Within CHGNet 0.3.0 (machine-learned potential), Hf₂CN in Pm (strained +2.4% in shear between [001] and [100]) is found to have a ΔE vs. the undeformed cell of 1.581 meV atom⁻¹ and a τ of 1.804 GPa. In₂GaAl₂P₅ in R3m (uniaxial [1-100] strain of +3.6%, laterally clamped) was studied in GFN1-xTB (tight binding), where its ΔE vs. the undeformed cell equals 10.39 meV atom⁻¹ and its stress along the uniaxial loading direction (positive for tension) equals 3.862 GPa. BiFe₂SbO₆ in Cm (under biaxial strain of -2% in the (100) plane) was studied in SevenNet-0 (machine-learned potential), where its ΔE vs. the undeformed cell equals 4.320 meV atom⁻¹ and its mean in-plane stress σ∥ (positive = tensile) equals -2.524 GPa. Within PBE+D3(BJ), WMo₃S₇Te in P3m1 (under biaxial strain of +1% in the (0001) plane) is found to have a ΔE vs. the undeformed cell of 2.701 meV atom⁻¹ and a mean in-plane stress σ∥ (positive = tensile) of 2.576 GPa. ordered In₀.₂₅Ga₀.₇₅Sb in P3m1 (+3% (0001) biaxial strain, out-of-plane dimension fixed) was studied in PET-OMat-S (machine-learned potential), where its ΔE vs. the undeformed cell equals 16.61 meV atom⁻¹ and its mean in-plane stress σ∥ (positive = tensile) equals 2.608 GPa. ordered W₀.₅Mo₀.₅Ru₃ in P-6m2 (-1% uniaxial strain parallel to [0001]) was studied in PET-OMAD-S (machine-learned potential), where its ΔE vs. the undeformed cell equals 2.054 meV atom⁻¹ and its stress along the uniaxial loading direction (positive for tension) equals -4.782 GPa. In2O3 in Pbcn (-1.2% uniaxial strain along [001]) was studied in GGA-PBEsol, where its ΔE vs. the undeformed cell equals 1.163 meV atom⁻¹ and its stress along the uniaxial loading direction (positive for tension) equals -2.342 GPa. Within PET-OMAD-S (machine-learned potential), PtPdZn₂ in Pmmm (under biaxial strain of +2% in the (001) plane) is found to have a ΔE vs. the undeformed cell of 9.150 meV atom⁻¹ and a mean in-plane stress σ∥ (positive = tensile) of 5.223 GPa.